With SOGGA11, we obtain for In7GaTe3Se5 (space group P3m1) a calculated maximum gap around the Fermi energy of 0.548 eV and a calculated E_gap (HOMO-LUMO) of 0.548 eV.
Calculations on a neutral Ru interstitial in Ru5Al6 (space group C2/m) (33-atom cell, Al-rich) with r²SCAN yield an energy of formation of -0.05 eV.
With HSE, we obtain for the point defect V(F)^0 (site 1 of 3) in CuF5Zn (space group No. 15) (28-atom cell, from the pure elements) (remark: not the ground state; doubtful: it includes the strain energy of another functional's geometry) an energy of formation of 1.68 eV.
With optB88-vdW, we obtain for a 2D slab of HfPtSe6Sn (space group No. 146) (2 layers) a calculated min. direct gap of 1.223 eV.